Calculated properties

With GGA-PBE, we obtain for the SnSi₂Ge₃ (11-20) surface (P3m1, #156) (4.0 Å layer with hydrogen surface passivation) a calculated minimum vertical band gap of 2.147 eV.